r2SCAN predicts that Y6AsP3S2 (C2/m, no. 12) has a C46 of -9.0 GPa.
r2SCAN+rVV10 predicts that KNa2AsS4 (I-42m, no. 121) has an E(VB) − E(VB−1) of 0.00 eV.
r2SCAN predicts that K2CaRhO4 (P2/m) has an average Bader volume per K atom of 17.1 Å³, an average Bader volume per Ca atom of 11.2 Å³, an average Bader volume per Rh atom of 12.3 Å³ and an average Bader volume per O atom of 13.4 Å³.
r2SCAN+rVV10 gives C7H4O6Ru (P21/c, no. 14) an E_above_hull of 224 meV/atom, an energy of cohesion of 5.43 eV per atom and a mass density of 2.18 g/cc.
r2SCAN+U gives CeMo2SbO9 (C2/c) an incompressibility of 44 GPa.
r2SCAN gives VCo6Al5 (Cmmm) a V 3d contribution to N(EF) in states per eV per V atom of 0.76, a Co 3d contribution to N(EF) in states per eV per Co atom of 0.37 and an Al 3p contribution to N(EF) in states per eV per Al atom of 0.14.
r2SCAN gives CuAu5 (Cmmm, no. 65) a Drude plasma frequency of 7.94 eV, a root-mean-square Fermi velocity of 12.0 ×10⁵ m/s, a ρ·λ of 9.79 ×10⁻¹⁶ Ω m², a lowest plasma frequency ωp of 7.75 eV, a plasma frequency along the direction where it is highest of 8.16 eV and a ρλ along the most favorable axis of 9.41 ×10⁻¹⁶ Ω m².
r2SCAN gives TaFe5 (F-43m, no. 216) (remark: metallic, and in good metals electrons carry most of the heat) a B/G of 1.72, a longitudinal elastic wave velocity (vl) of 5.68 km/s, a shear wave velocity of 3.25 km/s, a Debye sound velocity vD of 3.61 km/s, a Debye temperature θD of 460 K and a minimal lattice thermal conductivity (k_min) of 1.2 W/mK.
r2SCAN predicts that Ra3In2O5Br2 (I4/mmm, no. 139) has an E_above_hull of 1 meV/atom, an energy of cohesion of 4.50 eV per atom, a mass density of 7.57 g/cc and a SOC-corrected formation energy of -2.323 eV per atom.
r2SCAN predicts that MoRh6Ir2 (C2/m, no. 12) has a C11 of 529 GPa, a C12 of 221 GPa, a C13 of 159 GPa, a C22 of 474 GPa, a C23 of 221 GPa and a C33 of 529 GPa.
r2SCAN+rVV10 gives BiAsTe3 (P21/m, no. 11) an average Bader volume per Bi atom of 27.1 Å³, an average Bader volume per As atom of 20.5 Å³ and an average Bader volume per Te atom of 38.9 Å³.
r2SCAN+rVV10 gives InTa3Se6 (P63/mcm) a shortest Ta–Se distance of 2.59 Å and a shortest In–Se distance of 3.08 Å.